optB88-vdW//rev-vdW-DF2 gives the reaction MoH2Cp2* → MoHCp2* + H* on Mo(110) precovered with 11.4 H per nm² (supercell area of 1.75 nm²) (remark: the same calculation in rev-vdW-DF2 missed its lab check on clean surfaces' barriers) a saddle-point energy with respect to the gaseous reactant of -2.80 eV. rev-vdW-DF2 predicts that the reaction Ru(PhEt)(chd)* → Ru(cyclo[CH2CHCHCHCHCH])(PhEt)* + H* on Ru(0001) precovered with 5.0 H per nm² (1.59 nm² cell, PhEt: ethylbenzene, chd: 1,3-cyclohexadiene) (remark: this method missed its lab check on clean surfaces' barriers; the search may have missed a lower arrangement of the layer; any barrier to entering the layer is left out) has a saddle-point energy with respect to the gaseous reactant of -0.66 eV. r2SCAN+rVV10//rev-vdW-DF2 predicts that the reaction AlH3(N(CH3)3)* → AlH2(N(CH3)3)* + H* on Al-terminated θ-CuAl2(001) precovered with 21.9 Cu per nm² (supercell area of 1.46 nm²) (remark: the same calculation in rev-vdW-DF2 missed its lab check on clean surfaces' barriers; the layer has a lower arrangement that the search missed; the barrier may be far too high, as the path may not begin at the reactant's lowest pose; the surface itself rearranges; counts from the reactant's rearranged layer; the top may be too high, as its layer is in a higher form than the reactant's; the layer is metastable; the top lies below the separated reactants or products) has a saddle-point energy with respect to the gaseous reactant of -3.25 eV and a change in transition-state energy from the clean surface, with both energies relative to the gas of -1.89 eV. RPBE//rev-vdW-DF2 predicts that the dissociation of adsorbed C2H4 into adsorbed CH2CH and H on CH3C-precovered Rh(111) (6.0 CH3C per nm²) (supercell area of 1.01 nm²) (remark: any barrier to entering the layer is left out) has a saddle-point energy with respect to the gaseous reactant of 0.98 eV.